Simulation summary

gaseous Mn(OH)(acac)⁻, quintet, anion of: (acetylacetonato)(hydroxo)manganese | B2GP-PLYP-D3(BJ)//ωB97X-D3(BJ) | septet electronic energy relative to the quintet: 0.16 eV